| crystal | symmetry | theory | remark | energy relative to the composition-weighted average of In2PSb and Ga2PSb in their R3m forms [meV per atom] |
|---|---|---|---|---|
| Ga3InP2Sb2 | Cm, monoclinic | PBE | doubtful: it includes the strain energy of another functional's geometry | -6.466 |
| Ga3In5P4Sb4 | Pm, monoclinic | PBE | doubtful: it includes the strain energy of another functional's geometry | 4.862 |
| GaInPSb | Pm, monoclinic | MACE-MPA-0 (machine-learned potential) | - | 11.31 |